ordered Mg₀.₂₅Zn₀.₇₅Ag (P4/mmm) by r²SCAN => electronic DOS at the Fermi energy 0.24 per eV per atom
Mg₃NbPt₁₂ (P4/mmm) by r²SCAN => electronic DOS at the Fermi energy 0.71 per eV per atom
Ca₂LaZn₂Ga₂ (R-3m) by r²SCAN => electronic DOS at the Fermi energy 0.48 per eV per atom
BiCu₂Se₃ (C2/m) by r2SCAN+rVV10 => electronic DOS at the Fermi energy 0.68 per eV per atom